Simulation summary

* CuAs2PtO6 [R3]: GGA-PBEsol density 6.604 g/cm³, mean distance to the nearest neighbour 1.903 Å, lattice constant a 5.479 Å, lattice constant c 14.64 Å, mean distance from the As site to its 6 nearest neighbours 2.298 Å
* Li2TlGaSe4 [Fmm2]: HSE calculated band gap 1.59 eV
* Ta4ZnSnC2 [P-6m2]: GGA-PBEsol volume 14.7 Å³ per atom
* triclinic SnSc2Se2Te2 [#1]: HSE energy relative to the Imm2 order 9.170 meV/atom
* orthorhombic ordered MgS0.25Se0.75 [#38], biaxial ε∥ = +2.4%, (001) plane: vdW-DF-cx electron effective mass 0.21 electron masses
* Cd2Mg4Se3Te3 [P3m1]: GGA-PBEsol (remark: doubtful) mean electronic relative permittivity 6.189, long-wavelength refractive index (mean over directions) 2.488
* monoclinic In3TiCu2O6 [#12]: r²SCAN formation energy -1.40 eV per atom
* Ba4ZrTaRu2O12 [R-3m], -0.5% biaxial strain in the (0001) plane: GGA-PBEsol (remark: doubtful: the average over energy may be far from the value at the Fermi level itself, and can even change the other way) density of states within about 0.4 eV of the Fermi level 0.299 states/eV per atom, spin polarisation near the Fermi level -61.80 %